Computed values

Calculations on Sr2SnSb2 (Cmc2_1) with MACE-MPA-0 (machine-learned potential) yield an enthalpy of formation of -0.75 eV per atom. With DFT-PBEsol, we obtain for CsRb3Pb2Sn2 (Pm) an enthalpy of formation of -0.12 eV per atom. Calculations on TiW3S6Se2 (R-3m) with r2SCAN+rVV10 yield an enthalpy of formation of -0.75 eV per atom. With optPBE-vdW, we obtain for PdRu7Ge4 (P-3m1) (remark: doubtful: it includes the strain energy of another functional's geometry) an enthalpy of formation of 0.03 eV per atom.